First-principles data

Q: What does PET-OMat-S (machine-learned potential) give for Ba4Pd8PN3Sb4 (space group I4mm) (remark: doubtful: the cell and its end members may not have kept one structure)?
A: The energy of mixing from BaPd2PSb and BaPd2NSb in the P4mm structure is 15.94 meV/atom.